Within diode avalanche simulation with ionisation coefficients from HSE06-matched PBE bands and PBE phonons, 0.7 µm of Al3InP4, doped to 1e15 cm⁻³ is found to have a BV of 49.3 V.

The (001) surface of Cs3Cu5O4 in C2/m was studied in r2SCAN+rVV10, where its surface energy σ equals 0.33 J m⁻².

Within r2SCAN, the (211) surface plane of Y-Ru-Pd compound Y2RuPd in Fm-3m, no. 225 is found to have a surface energy σ of 1.55 J m⁻².

Within HSE06, barium lanthanum iron hydride (BaLaFeH7) in F-43m, no. 216 is found to have a theoretical direct band gap of 2.27 eV.

SbO(AsO4) in C2/c was studied in r2SCAN, where its E_f equals -1.38 eV per atom.

α-anhydrous magnesium chloride(0001) surface in R-3m, no. 166 was studied in r2SCAN+rVV10, where its surface energy σ equals 0.10 J m⁻².

the V-Zn-Ga-Al compound V3Zn2Ga2Al5 in P4/mmm, no. 123 was studied in r2SCAN, where its E_f equals -0.27 eV per atom.

Li5SiN3 in C2/m, no. 12 was studied in HSE06, where its theoretical energy band gap equals 3.61 eV.

vacant triply coordinated oxygen site next to one Nb and one Mg atom in HfO2 with Δμ(O) set to −1 eV was studied in VASP (PBEsol, Makov-Payne), where its thermal depth of the first trapped electron equals 1.43 eV, its vertical excitation energy of the first trapped electron to the conduction band edge equals 2.30 eV, its effective correlation energy U equals 0.453 eV and its binding energy E_bind equals 1.64 eV.

Within r2SCAN, cesium strontium hydride (CsSrH3) in Pm-3m, no. 221 is found to have a cell volume per atom of 23.0 Å³ per atom.

Within r2SCAN, potassium cadmium beryllium oxide (K4CdBeO4) in I222, no. 23 is found to have a crystallographic density Dx of 3.44 g/cm3, an energy relative to competing phases of 83 meV per atom and a cohesive energy per atom of 3.53 eV per atom.

yttrium vanadate in I4_1/amd, no. 141 was studied in r2SCAN, where its weighted surface energy of the Wulff shape equals 0.79 J m⁻², its relative area of the most exposed facet family in the Wulff construction equals 65 %, its equilibrium morphology flatness equals 1, its Wulff shape elongation equals 1.72, its ECS sphericity equals 0.84 and its formation energy E_f of 5 nm NPs equals -3.201 eV per atom.